crystal; functional; remark; calculated band gap of the dielectric [eV]
a-Ti2Y2O7/1L-MoS2 interface; dielectric-dependent PBE0; "a learned potential made the glass; this method failed its lab check"; 5.221
a-Si0.9Zn0.1O1.9/gallium nitride interface; dielectric-dependent PBE0; a learned potential made the glass; 8.902
a-HfZnO3/gallium nitride interface; dielectric-dependent PBE0; a learned potential made the glass; 5.010
a-Sc0.6Sn0.4O1.7/4H-SiC interface; dielectric-dependent PBE0; a learned potential made the glass; 4.645
a-Si0.6Mg0.4O1.16N0.29/1L-MoS2 interface; dielectric-dependent PBE0; "a learned potential made the glass; this method failed its lab check"; 6.443
amorphous Ga0.6Al0.4O1.5 on monolayer MoTe2; dielectric-dependent PBE0; "a learned potential made the glass; this method failed its lab check"; 5.384
amorphous Ga2Sn2O7 on 4H-SiC; dielectric-dependent PBE0; a learned potential made the glass; 3.377
amorphous Sc0.6Ti0.4O1.7 on monolayer MoS2; dielectric-dependent PBE0; "a learned potential made the glass; this method failed its lab check"; 5.233
amorphous La0.6Ta0.4O1.9 on GaN; dielectric-dependent PBE0; a learned potential made the glass; 5.874
a-Ca0.7Hf0.3O1.3/gallium nitride interface; dielectric-dependent PBE0; a learned potential made the glass; 5.542
a-Sc0.8Si0.2O1.6/germanium interface; dielectric-dependent PBE0; "a learned potential made the glass; this method failed its lab check"; 6.487
a-Be0.6La0.4O1.03N0.11/gallium nitride interface; dielectric-dependent PBE0; a learned potential made the glass; 5.146
a-Ti0.8Y0.2O1.9/1L-WSe2 interface; dielectric-dependent PBE0; "a learned potential made the glass; this method failed its lab check"; 4.925
a-Ga0.5Y0.5O1.29N0.14/gallium nitride interface; dielectric-dependent PBE0; a learned potential made the glass; 4.754
a-Si0.9Al0.1O1.95/InAlAs2 interface; dielectric-dependent PBE0; "a learned potential made the glass; this method failed its lab check"; 9.317
a-Si0.8In0.2O1.9/4H-SiC interface; dielectric-dependent PBE0; a learned potential made the glass; 7.092
a-Y0.9Ge0.1O1.55/SiGe3 interface; dielectric-dependent PBE0; "a learned potential made the glass; this method failed its lab check"; 5.667
a-Nb0.7Al0.3O2.2/gallium phosphide interface; dielectric-dependent PBE0; "a learned potential made the glass; this method failed its lab check"; 5.797
a-Nd0.7Ti0.3O1.65/gallium nitride interface; dielectric-dependent PBE0; "a learned potential made the glass; 4f levels left out"; 5.290
a-Mg0.8Zr0.2O1.2/4H-SiC interface; dielectric-dependent PBE0; a learned potential made the glass; 5.902
amorphous Ta0.9Sr0.1O2.35 on Si; dielectric-dependent PBE0; "a learned potential made the glass; this method failed its lab check"; 5.734
a-Hf0.8La0.2O1.38N0.35/4H-SiC interface; dielectric-dependent PBE0; a learned potential made the glass; 4.651
a-Al0.9Mg0.1O1.45/gallium nitride interface; dielectric-dependent PBE0; a learned potential made the glass; 7.085
a-Al0.7Y0.3O1.5/1L-MoTe2 interface; dielectric-dependent PBE0; "a learned potential made the glass; this method failed its lab check"; 6.576
amorphous Hf0.6Sm0.4O1.8 on GaN; dielectric-dependent PBE0; "a learned potential made the glass; 4f levels left out"; 5.967
a-Al2Ge2O7/4H-SiC interface; dielectric-dependent PBE0; a learned potential made the glass; 6.790
a-Si0.8Ta0.2O2.1/gallium nitride interface; dielectric-dependent PBE0; a learned potential made the glass; 8.244
a-Sc0.7Zr0.3O1.65/4H-SiC interface; dielectric-dependent PBE0; a learned potential made the glass; 5.825
a-Si0.8Zr0.2O2/Ga2AsSb interface; dielectric-dependent PBE0; "a learned potential made the glass; this method failed its lab check"; 8.981
a-P0.6Ta0.4O2.5/gallium nitride interface; dielectric-dependent PBE0; a learned potential made the glass; 6.663
a-Zr0.9Ba0.1O1.38N0.35/gallium nitride interface; dielectric-dependent PBE0; a learned potential made the glass; 4.527
a-Si0.6La0.4O1.8/silicon interface; dielectric-dependent PBE0; "a learned potential made the glass; this method failed its lab check"; 7.354